Simulation summary

Task: estimate the HSE06 result for orthorhombic MoW₆ in Fmmm.
Answer: computed electronic band gap 0.00 eV

Q: What does BEEF-vdW give for a P dopant on an O site (P_O) (site 1 of 2) in paramelaconite (Cu₄O₃) (1 in 12)?
A: The density of states within about 0.4 eV of the Fermi energy is 0.338 states/eV per atom, the spin polarisation near the Fermi level is -2.91 %, the total spin magnetic moment of the cell is 2.673 μ_B and the maximum site-projected spin moment is 0.375 μ_B.

Task: estimate the WC result for a P dopant on an O site (P_O) in 2H-copper(I) aluminate in P6₃/mmc (1 in 16).
Answer: total spin magnetic moment of the cell 1 μ_B and maximum site-projected spin moment 0.419 μ_B

Task: estimate the r2SCAN result for the orthorhombic Rh₃Sr₂Sb₄(001) surface in Fmmm (19.9 Å film).
Answer: work function Φ 3.59 eV

Q: What does r2SCAN give for the CaIrO3-type CoNaF₃(110) surface (8.5 Å film)?
A: The conduction band minimum below the vacuum level is 3.57 eV.

Q: What does DD-r²SCANH give for Dy substituting for Y in YScO4 in Cm (1 in 4) (remark: doubtful: the k-points may have missed a band edge, or a crossing of bands)?
A: The computed widest gap in the density of states around E_F is 6.588 eV and the computed highest occupied to lowest unoccupied eigenvalue gap is 6.588 eV.

Task: estimate the r2SCAN result for a neutral vacancy on the Sb sublattice (V_Sb) (site 2 of 3) in monoclinic Al₂In₂AsSb₃ in Pm (32-atom cell).
Answer: mean outward displacement of first-shell atoms from the defect site -0.298 Å and largest atomic shift in the host crystal 0.630 Å

Task: estimate the PBEsol result for a (001) film of CaRuO3 (about 8 Å thick, with S for the outermost O).
Answer: work function Φ 4.63 eV

Task: estimate the PBEsol result for a neutral vacancy on the Ca sublattice (V_Ca) in orthorhombic CuLaCaSe₂Te in Cmcm (36-atom cell, from the pure elements).
Answer: E_f 4.71 eV

Task: estimate the PET-OMAD-S (machine-learned potential) result for monoclinic Pb₂CN₂BrCl in Cm.
Answer: V/N 22.0 Å3/atom

Task: estimate the r2SCAN result for the (10-11) surface of D019 WIr3 in P63/mmc (16.1 Å film).
Answer: work function Φ 4.88 eV

Task: estimate the PBEsol+DMFT result for rhombohedral AlVSc₂O₆ in R3.
Answer: largest screened d-shell local moment in the paramagnetic phase 1.927 μ_B and largest instantaneous d-shell magnetic moment 2.139 μ_B